DFT results

Sn2Ge2SSe2Te [Pmm2, No. 25] was studied in DFT-PBEsol, where its mean atomic volume equals 24.8 Å3/atom.

orthorhombic NiGe [Pnma] was studied in optPBE-vdW, where its electronic density of states near the Fermi level (within about 0.2 eV) equals 0.338 states/eV per atom.

titanium germanide (Ti3Ge) [Pm-3n, No. 223] was studied in DFT-HSE06, where its electronic density of states near the Fermi level (within about 0.2 eV) equals 0.900 states/eV per atom.

the Ba-Ag-Sn compound BaAgSn3 [I4mm, No. 107] was studied in DFT-r2SCAN, where its calculated band gap equals 0.00 eV.

Within DFT-PBEsol, sodium potassium fluoride (NaKF2) [R-3m, No. 166] (remark: without LO-TO splitting) is found to have a top zone-centre optical mode of 282 1/cm.

Within mBEEF, wurtzite-stannite Cu2CdSiSe4 is found to have a calculated minimum direct band gap of 0.930 eV.

Within DFT-HSE06, Sr3NF3 [P21/m, No. 11] (cell parameters taken from Ba3NF3) is found to have a lowest zone-center optical phonon frequency (negative if imaginary) of -55.53 1/cm.

Within vdW-DF-cx, manganese ruthenium phosphide (MnRuP4) [P2/m, No. 10] is found to have an electronic density of states near the Fermi level (within about 0.2 eV) of 0.434 states/eV per atom, a spin polarization around the Fermi energy of -64.91 % and a largest on-site spin moment of 0.940 μB.

BeO [P42/mnm] was studied in CAM-B3LYP, where its calculated band gap equals 12.62 eV. In the lab, BeO (P63mc) shows a band gap of 10.6 eV.

Within DFT (LDA), K2SiH6 [P-3m1] is found to have a ΔHf of -0.30 eV per atom.

the Hf-Ag-In compound HfAg2In [F-43m, No. 216] was studied in DFT (LDA), where its electronic density of states near the Fermi level (within about 0.2 eV) equals 0.471 states/eV per atom and its mean Fermi velocity ⟨vF⟩ equals 5.035 10⁵ m/s.

Within r2SCAN+D3(BJ), PbBrI [R-3m] (-2% biaxial strain in the (0001) plane) (remark: without LO-TO splitting) is found to have a top zone-centre optical mode of 141 1/cm.

Within PBE0, Cu2CdSiO4 [C2/m, No. 12] (cell parameters taken from Cu2ZnSiO4) is found to have a calculated minimum direct band gap of 3.743 eV.

Within DFT-PBEsol, InAl2AsBi2 [P3m1, No. 156] (cell parameters taken from InAl2AsSb2) is found to have a lowest zone-center optical phonon frequency (negative if imaginary) of 15.36 1/cm.

Within DFT-HSE06, the Ru-Al compound RuAl2 [Fddd, No. 70] (biaxially strained by -2% in the (001) plane) is found to have a mean atomic volume of 13.2 Å3/atom.

Within DFT-HSE06, palladium mercury fluoride (PdHgF6) [R-3, No. 148] is found to have a calculated minimum direct band gap of 3.644 eV.

ZrSn2S3Se3 [P3m1, No. 156] (+0.75% axial strain in the [11-20] direction) was studied in sX-LDA, where its calculated band gap equals 1.02 eV.

Si3C [C2/m, No. 12] (biaxially strained by +0.75% in the (001) plane) was studied in DFT-PBEsol, where its mean atomic volume equals 14.7 Å3/atom.

Within MACE-MPA-0 (machine-learned potential), the Ta-Ir-Pd-Ni compound TaIrPdNi [I-4m2, No. 119] (remark: without LO-TO splitting) is found to have a top zone-centre optical mode of 191 1/cm.

NaTaN2 [R-3m] (at 10 GPa) was studied in DFT-PBEsol, where its calculated minimum direct band gap equals 1.914 eV.

hafnium niobium copper silicide (HfNbCu2Si4) [P4mm, No. 99] (cell parameters taken from TiNbCu2Si4) was studied in DFT-PBEsol, where its calculated band gap equals 0.00 eV.

Hg3ZnS3Te [Pm, No. 6] was studied in DFT-PBEsol, where its mean atomic volume equals 25.8 Å3/atom.

Within PET-OMat-S+D3(BJ) (machine-learned potential), MgCd5Se4Te2 [P31m, No. 157] is found to have a Hill shear modulus of 12.91 GPa, a polycrystalline Young's modulus (Hill) of 35.40 GPa, an elastic constant C11 of 64.11 GPa, an elastic constant C12 of 39.67 GPa, an elastic constant C13 of 32.74 GPa and an elastic constant C33 of 74.80 GPa.

Within DFT-r2SCAN, InAl3P4 [R3m] (on the lattice of InAl3As4) is found to have a calculated band gap of 1.77 eV.

Within DFT (LDA), Mg5STe4 [Imm2, No. 44] is found to have a conduction-band effective mass of 0.20 m_0.

Within rMS-RPBEl, iridium carbide (IrC) [P63/mmc, No. 194] is found to have a mean atomic volume of 10.0 Å3/atom.

Ga3B2Sb5 [Imm2, No. 44] was studied in vdW-DF3-opt1 (remark: doubtful: the gap is so narrow that the bands may be crossed or inverted), where its calculated minimum direct band gap equals 0.078 eV.

Within DFT-r2SCAN, Mg4SeTe3 [Pm, No. 6] is found to have a density ρ of 3.650 g cm⁻³, an average nearest-neighbor distance of 2.691 Å, a lattice parameter a of 7.289 Å, a lattice constant b of 4.487 Å, a cell parameter along the c axis of 7.775 Å and an angle between the a and c axes of the conventional cell of 90.03 degrees.

Within DFT-r2SCAN, the Mn-Ru-Al compound Mn2RuAl3 [P4/mmm, No. 123] (remark: doubtful) is found to have a mean atomic volume of 13.6 Å3/atom.

B7NSb6 [R3, No. 146] was studied in r2SCAN+D4, where its hole effective mass mh* harmonically averaged over directions equals 0.850 m_0.

Within DFT-PBEsol, nickel platinum arsenide (NiPtAs2) [P-3m1, No. 164] (remark: without LO-TO splitting) is found to have a top zone-centre optical mode of 261 1/cm.

Ca2IrCdC [P4/mmm] (on the lattice of Ca2IrAgC) was studied in DFT-PBEsol, where its electronic density of states near the Fermi level (within about 0.2 eV) equals 0.434 states/eV per atom.